Calculated properties

At the r²SCAN+rVV10 level, Cs6K3AlBi4 (space group P63/mmc) shows a Bader volume averaged over Cs sites of 42.9 Å3, a Bader volume averaged over K sites of 24.9 Å3, a Bader volume averaged over Al sites of 19.4 Å3 and a Bader volume averaged over Bi sites of 67.3 Å3. At the HSE06 level, PbFeTe2O6 (space group C2/c) shows a calculated direct gap E_g^dir of 2.43 eV and a calculated electronic band gap E_g with SOC included of 2.32 eV. At the r²SCAN shifted to the HSE06 gap level, RuAgLiCl6 (space group P-31c) shows a static refractive index n(0) of 2.54, an ion-clamped dielectric constant of 6.44, an optical constant n at 589 nm of 2.62, a birefringence in the long-wavelength limit of 0.248, a Δn(589 nm) of 1.588 and a lowest photon energy with direct absorption coefficient α_dir ≥ 1 μm⁻¹ of 1.44 eV. According to r²SCAN+U, V3KCs2F12 (space group P-1) has a magnetisation μ_0M of 0.23 T. According to r²SCAN+U, Ti3NbV2(PO4)6 (space group R3) has a Bader volume averaged over Ti sites of 8.0 Å3, a Bader volume averaged over Nb sites of 9.1 Å3, a Bader volume averaged over V sites of 12.0 Å3, a Bader volume averaged over P sites of 2.8 Å3 and a Bader volume averaged over O sites of 15.5 Å3. According to r²SCAN+rVV10, C12H32Se2Si4 (space group P-1) has an energy spacing of the two uppermost valence bands of 0.51 eV. According to r²SCAN, ZnPdScY (space group P4mm) has a ρλ figure of merit along the worst transport axis of 16.5 ×10⁻¹⁶ Ω m². At the r²SCAN level, RhFeV4 (space group P4/mmm) shows a heat of formation of -0.2 eV per atom. According to r²SCAN, Co2Zr3Hf2 (space group C2/m) has a largest sphere-integrated spin magnetic moment of 0.91 Bohr magnetons. At the r²SCAN level, Cu2HfTeSeS (space group C2/m) shows a hole effective mass along [010] of 0.12 m₀, a hole effective mass m_h* at 4° from [001] of 0.60 m₀ and a hole effective mass at 4° from the normal to the bc plane of 3.2 m₀. According to r²SCAN, ordered Ba0.5Ca0.5Pd (space group R-3m) has an atomic volume of 28 Å³/atom. According to r²SCAN, Li3Sc3SnGe2 (space group P-62m) has a scandium 3d occupation number per atom of 1.8, an occupied Sc 3d band centre relative to E_F of -1.78 eV, a tin 5s occupation number per atom of 1.4, an occupied Sn 5s band centre relative to E_F of -7.56 eV, a tin 5p occupation number per atom of 3.8 and an occupied Sn 5p band centre relative to E_F of -1.99 eV. At the r²SCAN+rVV10 level, C30H20Cu4N2O16 (space group P-1) shows a nitrogen 2p occupation number per atom of 3.4, a DOS-weighted average of E − E_VBM over occupied N 2p states of -5.07 eV, a hydrogen 1s occupation number per atom of 0.6, a DOS-weighted average of E − E_VBM over occupied H 1s states of -6.23 eV, a copper 3d occupation number per atom of 9.2 and a DOS-weighted average of E − E_VBM over occupied Cu 3d states of -2.17 eV. According to r²SCAN+rVV10, C6H14N4 (space group C2/c) has a nearest-neighbour bond length d(C–H) of 1.09 Å and a nearest-neighbour bond length d(C–N) of 1.30 Å. At the r²SCAN level, PdAg2Zn (space group P4/mmm) shows a palladium 4d occupation number per atom of 9.6, an occupied Pd 4d band centre relative to E_F of -2.80 eV, a silver 4d occupation number per atom of 9.9, an occupied Ag 4d band centre relative to E_F of -5.08 eV, a zinc 3d occupation number per atom of 10 and an occupied Zn 3d band centre relative to E_F of -7.57 eV. At the r²SCAN level, AgSrIO6 (space group P312) shows an electron effective mass of 5.20 m₀. At the r²SCAN level, CaMgAuGa (space group Cmc21) shows a dip position in the reflection spectrum of 630 nm and a reflectance at the local minimum of the reflection spectrum of 49 %. According to r²SCAN, FeHf2Sc (space group Cmcm) has a Sc 3d projected DOS at the Fermi level (states/eV per Sc atom) of 0.92, a Hf 5d projected DOS at the Fermi level (states/eV per Hf atom) of 0.88 and a Fe 3d projected DOS at the Fermi level (states/eV per Fe atom) of 0.54. According to r²SCAN, Bi2Mo2O7(TeO3)2 (space group P-1) has an electron effective mass along a direction 4° from [1−11] of 4.3 m₀, an electron effective mass along a direction 11° from [1−1−1] of 7.3 m₀ and an electron effective mass along a direction 13° from [110] of 11 m₀. According to r²SCAN, TaZrCeN3 (space group P2_1/m) has a free-carrier plasma frequency of 1.73 eV, a root-mean-square Fermi velocity of 2.17 ×10⁵ m/s, a ρλ of 37.6 ×10⁻¹⁶ Ω m², a lowest free-carrier plasma energy of 1.56 eV, a Drude plasma energy (maximum over directions) of 1.83 eV and a ρλ product along the best axis of 34.7 ×10⁻¹⁶ Ω m². At the r²SCAN level, AgPd2LiH2 (space group Cmmm) shows a heat of formation of -0.2 eV per atom. According to r²SCAN+rVV10, AlSbO3 (space group R-3) has an electron effective mass of 1.20 m₀. According to r²SCAN, GaCu2BaSe4 (space group I-42m) has a magnetisation μ_0M of 0.014 T and a spin polarization P at the Fermi energy of 5 %. According to r²SCAN, In2TeO6 (space group Pnnm) has a tellurium 5p occupation number per atom of 1.2, a DOS-weighted average of E − E_VBM over occupied Te 5p states of -4.88 eV, an oxygen 2p occupation number per atom of 4.9 and a DOS-weighted average of E − E_VBM over occupied O 2p states of -2.09 eV.